TiCl4 adsorbed on bare Au(111) (coverage 0.86 per nm², intact) was studied in r2SCAN+rVV10 (remark: the real surface's reconstruction is left out), where its shortest non-bonded adsorbate Cl to surface Au distance equals 3.13 Å and its largest change in Ti–Cl bond distance upon adsorption equals 0.013 Å.